C$_{10}$H$_8$N$_4$O$_{14}$SYb$_2$ (space group C2/c, no. 15) by r2SCAN+rVV10 → exfoliation energy (E$_{exf}$) 45.6 meV/Å^2, exfoliation energy 49 meV atom⁻¹, ionisation energy I of the free-standing layer 6.18 eV
NbNi$_2$Te$_2$Se (space group P2$_1$/m, no. 11) by r2SCAN+rVV10 → exfoliation energy (E$_{exf}$) 22.7 meV/Å^2, exfoliation energy 72 meV atom⁻¹, exfoliation energy from a more stable stacking 23.3 meV/Å^2, monolayer DOS at E$_F$ 0.32 per eV per atom, monolayer work function 4.83 eV
Al(HPO4)(H2PO4)·H2O (space group P21/c) by r2SCAN+rVV10 → exfoliation energy (E$_{exf}$) 41.6 meV/Å^2, exfoliation energy 52 meV atom⁻¹, E$_{exf}$ (unrelaxed layer) 62.5 meV/Å^2, ionisation energy I of the free-standing layer 7.18 eV, single-layer electron affinity 0.97 eV
C2H3O7PU (space group P2_1/c, no. 14) by r2SCAN+rVV10 → exfoliation energy (E$_{exf}$) 32.6 meV/Å^2, exfoliation energy 55 meV atom⁻¹, ionisation energy I of the free-standing layer 7.00 eV
TiNbTe$_4$ (space group P2/m, no. 10) by r2SCAN+rVV10 → exfoliation energy (E$_{exf}$) 23.6 meV/Å^2, exfoliation energy 95 meV atom⁻¹, monolayer DOS at E$_F$ 0.56 per eV per atom, monolayer work function 4.76 eV, single-layer thickness (outermost atoms, center to center) 3.56 Å
CaCo$_2$Mn$_4$O$_{12}$ (space group P1, no. 1) by r2SCAN+U+rVV10 → exfoliation energy (E$_{exf}$) 23.6 meV/Å^2, exfoliation energy 26 meV atom⁻¹, ionisation energy I of the free-standing layer 8.74 eV, single-layer electron affinity 6.29 eV
BTe (space group R-3m) by r2SCAN+rVV10 → exfoliation energy (E$_{exf}$) 17.6 meV/Å^2, exfoliation energy 49 meV atom⁻¹, ionisation energy I of the free-standing layer 5.11 eV
In$_2$VTe$_4$ (space group P$\bar{3}$m1, no. 164) by r2SCAN+rVV10 → exfoliation energy (E$_{exf}$) 15.5 meV/Å^2, exfoliation energy 36 meV atom⁻¹, ionisation energy I of the free-standing layer 4.50 eV